First-principles data

We ran r²SCAN on Ga2SiS [No. 115] (carriers: holes, per-atom: 0.1) (remark: the doped crystal may be unstable) and found that its superconducting critical temperature Tc at a hole concentration of 0.1 per atom in r2SCAN is 2.5 K, its Tc (anisotropic, r2SCAN, 0.1 holes/atom) is 2.5 K, its EPC constant λ at a p-type doping level of 0.1 holes/atom (r2SCAN) is 0.55 and its ω_log (r2SCAN, 0.1 holes/atom) is 14.3 meV.
When CdSiP2 [I-42d] (carriers: holes, per-atom: 0.1) is calculated with r²SCAN, the superconducting critical temperature Tc at a hole concentration of 0.1 per atom in r2SCAN is 1.7 K, the Tc (anisotropic, r2SCAN, 0.1 holes/atom) is 2.0 K, the EPC constant λ at a p-type doping level of 0.1 holes/atom (r2SCAN) is 0.48 and the ω_log (r2SCAN, 0.1 holes/atom) is 18.6 meV.
When Cd3BeTe4 [No. 121] (carriers: holes, per-atom: 0.1) is calculated with r²SCAN, the superconducting critical temperature Tc at a hole concentration of 0.1 per atom in r2SCAN is 0.0 K, the Tc (anisotropic, r2SCAN, 0.1 holes/atom) is 0.0 K, the EPC constant λ at a p-type doping level of 0.1 holes/atom (r2SCAN) is 0.34 and the ω_log (r2SCAN, 0.1 holes/atom) is 8.8 meV.
We ran r²SCAN on AgZn2InTe4 [No. 82] (carriers: holes, per-atom: 0.1) and found that its superconducting critical temperature Tc at a hole concentration of 0.1 per atom in r2SCAN is 0.0 K, its Tc (anisotropic, r2SCAN, 0.1 holes/atom) is 0.0 K, its EPC constant λ at a p-type doping level of 0.1 holes/atom (r2SCAN) is 0.29 and its ω_log (r2SCAN, 0.1 holes/atom) is 6.5 meV.
We ran r²SCAN on Hg2BeTe3 [No. 9] (carriers: holes, per-atom: 0.1) and found that its superconducting critical temperature Tc at a hole concentration of 0.1 per atom in r2SCAN is 0.0 K, its Tc (anisotropic, r2SCAN, 0.1 holes/atom) is 0.0 K, its EPC constant λ at a p-type doping level of 0.1 holes/atom (r2SCAN) is 0.33 and its ω_log (r2SCAN, 0.1 holes/atom) is 7.8 meV.
We ran r²SCAN on chalcopyrite LiGaTe2 [I-42d] (carriers: holes, per-atom: 0.1) and found that its superconducting critical temperature Tc at a hole concentration of 0.1 per atom in r2SCAN is 2.4 K, its Tc (anisotropic, r2SCAN, 0.1 holes/atom) is 2.5 K, its EPC constant λ at a p-type doping level of 0.1 holes/atom (r2SCAN) is 0.80 and its ω_log (r2SCAN, 0.1 holes/atom) is 5.3 meV.
When Cu2ZnSnTe2Se2 [No. 1] (carriers: holes, per-atom: 0.1) is calculated with r²SCAN, the superconducting critical temperature Tc at a hole concentration of 0.1 per atom in r2SCAN is 0.0 K, the Tc (anisotropic, r2SCAN, 0.1 holes/atom) is 0.0 K, the EPC constant λ at a p-type doping level of 0.1 holes/atom (r2SCAN) is 0.21 and the ω_log (r2SCAN, 0.1 holes/atom) is 10.1 meV.
We ran r²SCAN on ScInTe3 [R3c] (carriers: holes, per-atom: 0.1) and found that its superconducting critical temperature Tc at a hole concentration of 0.1 per atom in r2SCAN is 2.3 K, its Tc (anisotropic, r2SCAN, 0.1 holes/atom) is 2.4 K, its EPC constant λ at a p-type doping level of 0.1 holes/atom (r2SCAN) is 0.75 and its ω_log (r2SCAN, 0.1 holes/atom) is 5.5 meV.
We ran r²SCAN on Ag2SiTe2Se [No. 36] (carriers: holes, per-atom: 0.1) and found that its superconducting critical temperature Tc at a hole concentration of 0.1 per atom in r2SCAN is 1.2 K, its Tc (anisotropic, r2SCAN, 0.1 holes/atom) is 1.3 K, its EPC constant λ at a p-type doping level of 0.1 holes/atom (r2SCAN) is 0.62 and its ω_log (r2SCAN, 0.1 holes/atom) is 4.9 meV.
When Hg3SeS2 [No. 5] (carriers: holes, per-atom: 0.1) is calculated with r²SCAN, the superconducting critical temperature Tc at a hole concentration of 0.1 per atom in r2SCAN is 0.0 K, the Tc (anisotropic, r2SCAN, 0.1 holes/atom) is 0.0 K, the EPC constant λ at a p-type doping level of 0.1 holes/atom (r2SCAN) is 0.31 and the ω_log (r2SCAN, 0.1 holes/atom) is 6.7 meV.
In experiments on Si (Fd-3m), the superconducting temperature is 0.4 K (heavily boron-doped). We ran r²SCAN on c-Si (carriers: holes, per-atom: 0.1) and found that its superconducting critical temperature Tc at a hole concentration of 0.1 per atom in r2SCAN is 0.5 K, its Tc (anisotropic, r2SCAN, 0.1 holes/atom) is 0.5 K, its EPC constant λ at a p-type doping level of 0.1 holes/atom (r2SCAN) is 0.35 and its ω_log (r2SCAN, 0.1 holes/atom) is 32.1 meV.
When Y2ScN3 [No. 71] (carriers: holes, per-atom: 0.1) is calculated with r²SCAN, the superconducting critical temperature Tc at a hole concentration of 0.1 per atom in r2SCAN is 0.2 K, the Tc (anisotropic, r2SCAN, 0.1 holes/atom) is 0.5 K, the EPC constant λ at a p-type doping level of 0.1 holes/atom (r2SCAN) is 0.31 and the ω_log (r2SCAN, 0.1 holes/atom) is 32.1 meV.